Computed values

free-standing brookite TiO2(001) slab with 6 cation layers, 9.2 × 5.4 × 5.1 Å cell setting, -2% equibiaxial strain, adsorbate-free | PBEsol on r2SCAN+rVV10 geometries (remark: not checked against measurements; these methods wrongly put other TiO2 phases below rutile) | energy relative to the bulk rutile (P42/mnm) phase without strain: 247.3 meV per cation | energy of the equally strained crystal that it was cut from relative to the bulk rutile (P42/mnm) phase without strain: -17.7 meV per cation